Calculated properties

Compound	Symmetry	Method	Result
orthorhombic Y$_{5}$SbP$_{4}$	#71	r2SCAN	atomic volume 24.3 Å³ per atom
tetragonal KCsMg$_{2}$As$_{2}$	#99	PBEsol	bulk modulus B 22 GPa